According to r2SCAN, an In atom (with a share of the trapped electrons; neighbours O at 2.16, 2.16, 2.32 and 2.52 Å; nearest metal Ga at 2.70 Å; 1.8 Å from the defect) at an O vacancy (charge 0; the missing O was bonded to 2 In and 1 Ga; nearest metals Ga at 1.6 Å, In at 1.8 Å, In at 2.4 Å, Ga at 3.4 Å and In at 3.6 Å) in low-density amorphous structure of InGaZnO$_4$ at 4.75 grams per cubic centimetre (remark: such values missed their lab check, which had only other elements; a learned potential made the glass) has a quadrupole coupling constant C_Q of ¹¹⁵In of 232 MHz and a η$_Q$ of 0.31.
According to r2SCAN, an In atom (bonded to 6 O at 2.05 to 2.34 Å) in amorphous In2O3 (defect-free, quenched sample 3) (remark: such values missed their lab check, which had only other elements; a learned potential made the glass) has a quadrupole coupling constant C_Q of ¹¹⁵In of 221 MHz and a η$_Q$ of 0.15.
According to HSE06 on r²SCAN geometries, an In atom (bonded to 6 O at 2.01 to 2.56 Å) in amorphous 10:1:1 indium-gallium-zinc oxide (defect-free, melt-quenched sample 4) (remark: such values missed their lab check, which had only other elements; a learned potential made the glass) has a quadrupole coupling constant C_Q of ¹¹⁵In of 338 MHz.
According to LAK on r²SCAN geometries, an In atom (bonded to 5 O; 3.80 Å from the defect) at an O vacancy holding one H (charge -1; as H on metal; the missing O was bonded to 1 In and 3 Zn; nearest metals Ga at 1.5 Å, In at 1.8 Å, Zn at 2.5 Å, Zn at 2.6 Å and Zn at 3.3 Å) in amorphous 1:1:4 indium-gallium-zinc oxide (remark: such values missed their lab check, which had only other elements; a learned potential made the glass; metals trap two of the electrons, and in HSE06 such forms are almost never as stable as charge +1) has a quadrupole coupling constant C_Q of ¹¹⁵In of -50 MHz.
According to r2SCAN, an In atom (bonded to 6 O at 2.04 to 2.27 Å) in amorphous 1:3:2 indium-gallium-zinc oxide (defect-free, melt-quenched sample 5) (remark: such values missed their lab check, which had only other elements; a learned potential made the glass) has a quadrupole coupling constant C_Q of ¹¹⁵In of -135 MHz and a η$_Q$ of 0.06.
According to r2SCAN, an In atom (bonded to 6 O; 3.86 Å from the defect) at an O vacancy holding two H (charge 0; as two H on metals; the missing O was bonded to 1 In, 1 Ga and 1 Zn; nearest metals Zn at 1.9 Å, Ga at 1.9 Å, In at 2.3 Å, Zn at 3.4 Å and Zn at 3.5 Å) in amorphous 5:1:6 indium-gallium-zinc oxide (remark: such values missed their lab check, which had only other elements; a learned potential made the glass) has a quadrupole coupling constant C_Q of ¹¹⁵In of -104 MHz and a η$_Q$ of 0.29.
At the LAK on r²SCAN geometries level, an In atom (bonded to 5 O at 2.02 to 2.25 Å) in amorphous 3:1:2 indium-gallium-zinc oxide (defect-free, melt-quenched sample 4) (remark: such values missed their lab check, which had only other elements; a learned potential made the glass) shows a quadrupole coupling constant C_Q of ¹¹⁵In of -207 MHz.
According to HSE06 on r²SCAN geometries, an In atom (bonded to 5 O; 3.24 Å from the defect) at interstitial H (charge -1; as H on metal; nearest metals In at 1.8 Å, Zn at 2.3 Å, Zn at 2.6 Å, Zn at 2.7 Å and In at 3.2 Å) in amorphous In-Zn oxide (In:Zn = 1:1) (remark: such values missed their lab check, which had only other elements; a learned potential made the glass; usually not the lowest form at this charge) has a quadrupole coupling constant C_Q of ¹¹⁵In of -174 MHz.
According to r²SCAN with semicore states, an In atom (bonded to 6 O at 2.10 to 2.32 Å) in amorphous In-Ga-O with In:Ga = 1:1 (defect-free, melt-quenched sample 2) (remark: such values missed their lab check, which had only other elements; a learned potential made the glass) has a quadrupole coupling constant C_Q of ¹¹⁵In of 191 MHz.
According to HSE06 on r²SCAN geometries, an In atom (bonded to 6 O at 2.12 to 2.61 Å) in amorphous 2:2:1 indium-gallium-zinc oxide (defect-free, melt-quenched sample 1) (remark: such values missed their lab check, which had only other elements; a learned potential made the glass) has a quadrupole coupling constant C_Q of ¹¹⁵In of 331 MHz.
According to LAK on r²SCAN geometries, an In atom (bonded to 6 O; 2.91 Å from the defect) at interstitial H (charge +1; as a hydroxyl; nearest metals Zn at 2.3 Å, Zn at 2.4 Å, Zn at 2.8 Å, In at 2.9 Å and Zn at 2.9 Å) in amorphous In-Ga-Zn oxide (In:Ga:Zn = 4:2:3) (remark: such values missed their lab check, which had only other elements; a learned potential made the glass) has a quadrupole coupling constant C_Q of ¹¹⁵In of -260 MHz.
At the LAK on r²SCAN geometries level, an In atom (bonded to 5 O at 2.08 to 2.21 Å) in amorphous In-Ga-O with In:Ga = 1:2 (defect-free, melt-quenched sample 2) (remark: such values missed their lab check, which had only other elements; a learned potential made the glass; the sign means little, as η is near 1) shows a quadrupole coupling constant C_Q of ¹¹⁵In of -193 MHz.
At the HSE06 on r²SCAN geometries level, an In atom (bonded to 5 O; 3.07 Å from the defect) at interstitial H (charge +1; as a hydroxyl; nearest metals Ga at 2.4 Å, Ga at 2.4 Å, Zn at 2.4 Å, Ga at 2.7 Å and Zn at 2.9 Å) in amorphous 1:2:1 indium-gallium-zinc oxide (remark: such values missed their lab check, which had only other elements; a learned potential made the glass) shows a quadrupole coupling constant C_Q of ¹¹⁵In of -261 MHz.
According to r2SCAN, an In atom (bonded to 5 O; 3.83 Å from the defect) at an O vacancy holding one H (charge +1; as H on metal; the missing O was bonded to 1 In and 3 Zn; nearest metals In at 2.0 Å, Zn at 2.1 Å, Zn at 2.2 Å, Zn at 2.7 Å and Zn at 3.2 Å) in amorphous In-Ga-Zn oxide (In:Ga:Zn = 3:1:1) (remark: such values missed their lab check, which had only other elements; a learned potential made the glass) has a quadrupole coupling constant C_Q of ¹¹⁵In of 209 MHz and a η$_Q$ of 0.52.
According to r2SCAN, an In atom (bonded to 5 O; 3.44 Å from the defect) at interstitial H (charge -1; as H on metal; nearest metals In at 1.7 Å, Zn at 2.3 Å, Ga at 3.0 Å, In at 3.4 Å and In at 3.4 Å) in amorphous In-Ga-Zn oxide (In:Ga:Zn = 2:1:1) (remark: such values missed their lab check, which had only other elements; a learned potential made the glass; usually not the lowest form at this charge) has a quadrupole coupling constant C_Q of ¹¹⁵In of 183 MHz and a η$_Q$ of 0.20.
At the LAK on r²SCAN geometries level, an In atom (neighbours O at 2.05, 2.17, 2.19, 2.21 and 2.37 Å; H at 1.89 Å; nearest metal Ga at 3.11 Å; 1.89 Å from the defect) at an O vacancy holding two H (charge +2; as one H on metal and a hydroxyl; the missing O was bonded to 3 In and 1 Ga; nearest metals In at 2.1 Å, Ga at 2.1 Å, In at 2.4 Å, In at 2.6 Å and In at 3.3 Å) in amorphous In-Ga-O with In:Ga = 2:1 (remark: such values missed their lab check, which had only other elements; a learned potential made the glass) shows a quadrupole coupling constant C_Q of ¹¹⁵In of -241 MHz and a η$_Q$ of 0.59.
According to HSE06 on r²SCAN geometries, an In atom (bonded to 5 O at 2.00 to 2.25 Å) in amorphous In-Zn-O with In:Zn = 1:3 (defect-free, melt-quenched sample 2) (remark: such values missed their lab check, which had only other elements; a learned potential made the glass) has a quadrupole coupling constant C_Q of ¹¹⁵In of -332 MHz.
According to HSE06 on r²SCAN geometries, an In atom (bonded to 6 O; 2.57 Å from the defect) at an O vacancy holding two H (charge +2; as one H on metal and a hydroxyl; the missing O was bonded to 3 In; nearest metals In at 1.8 Å, In at 2.2 Å, In at 2.3 Å, In at 3.7 Å and In at 3.7 Å) in amorphous In-Ga oxide (In:Ga = 3:1) (remark: such values missed their lab check, which had only other elements; a learned potential made the glass) has a quadrupole coupling constant C_Q of ¹¹⁵In of 206 MHz.
According to LAK on r²SCAN geometries, an In atom (bonded to 5 O; to 6 O without the defect; 2.85 Å from the defect) at an O vacancy holding one H (charge +1; as H on metal; the missing O was bonded to 4 In and 1 Zn; nearest metals Zn at 1.9 Å, In at 2.4 Å, In at 2.6 Å, In at 2.8 Å and In at 2.8 Å) in amorphous In-Zn-O with In:Zn = 5:1 (remark: such values missed their lab check, which had only other elements; a learned potential made the glass) has a quadrupole coupling constant C_Q of ¹¹⁵In of 214 MHz.
At the r2SCAN level, an In atom (bonded to 6 O; 2.87 Å from the defect) at interstitial H (charge +1; as a hydroxyl; nearest metals In at 2.7 Å, In at 2.8 Å, In at 2.9 Å, In at 3.0 Å and In at 3.1 Å) in amorphous In-Ga-Zn oxide (In:Ga:Zn = 4:1:1) (remark: such values missed their lab check, which had only other elements; a learned potential made the glass; includes a lasting rearrangement of the glass) shows a quadrupole coupling constant C_Q of ¹¹⁵In of 227 MHz and a η$_Q$ of 0.32.
According to HSE06 on r²SCAN geometries, an In atom (bonded to 5 O; 3.06 Å from the defect) at interstitial H (charge -1; as H on metal; nearest metals Zn at 1.6 Å, Zn at 1.7 Å, Ga at 2.3 Å, Zn at 2.8 Å and In at 3.1 Å) in amorphous In-Ga-Zn oxide (In:Ga:Zn = 1:3:6) (remark: such values missed their lab check, which had only other elements; a learned potential made the glass; usually not the lowest form at this charge) has a quadrupole coupling constant C_Q of ¹¹⁵In of -152 MHz.
At the HSE06 on r²SCAN geometries level, an In atom (bonded to 6 O; 3.70 Å from the defect) at an O vacancy (charge 0; the missing O was bonded to 2 In, 1 Ga and 1 Zn; nearest metals Zn at 1.7 Å, Ga at 1.7 Å, In at 2.6 Å, In at 3.0 Å and In at 3.7 Å) in amorphous 3:2:1 indium-gallium-zinc oxide (remark: such values missed their lab check, which had only other elements; a learned potential made the glass) shows a quadrupole coupling constant C_Q of ¹¹⁵In of 205 MHz.